{"compound": "α-phase Al₂O₃(0001) surface after hydroxylation, with an areal density of bridging OH of 15.3 nm⁻²", "system": "reaction O-H* + Zr(NMe2)4 → O-Zr(NMe2)3* + HNMe2 (first ligand exchange), in-plane supercell area 1.37 nm²", "method": "r2SCAN+rVV10", "remark": "not checked against measurements; includes a rearrangement after desorption", "desorption energy E_des (gaseous product) [eV]": -0.12}
{"compound": "Si(001) surface with a 2×1 surface unit cell and Cl termination", "system": "reaction Ge2H6(g) + Cl* → GeH3* + GeH3Cl(g) (exchange with a surface group; the two bonds swap partners) at a surface Ge atom next to Si, in-plane supercell area 2.36 nm²", "method": "HSE06-D3(BJ)//r2SCAN+rVV10", "remark": "not checked against measurements; includes a rearrangement after desorption", "desorption energy E_des (gaseous product) [eV]": -0.02}
{"compound": "hydroxylated tetragonal SrTiO3(001), SrO-ended, with 3.3 OH that bridge two Sr and 3.3 lattice OH per nm²", "system": "etch step *Sr + *OH + HF(g) → *Sr-F + H2O(g) (HF turning OH into H2O, with its F going to Sr), 1.21 nm² slab cell", "method": "r2SCAN+rVV10", "remark": "not checked against measurements; a better way to the gas may need less; the surface is metastable, as it has a lower form", "desorption energy of the product molecule [eV]": 1.37}
{"compound": "OH-covered amorphous SiO₂ (4.1 nm⁻²)", "system": "etch step (*O)SiF3 + HF(g) → *OH + SiF4(g) (HF breaking the last Si-O back bond, with a neighbouring group of the surface as the proton's relay; once the site has reacted with 1 HF), Si site with initial d(Si–F) = 1.56, 1.57, 1.57 Å and d(Si–O) = 1.59 Å, 1.45 nm² supercell", "method": "HSE06-D3(BJ)//r2SCAN+rVV10", "remark": "not checked against measurements; a better way to the gas may need less; one patch of a glass that a learned potential made; one site of one small amorphous model; the surface is metastable, as it has a lower form", "desorption energy of the product molecule [eV]": 0.36}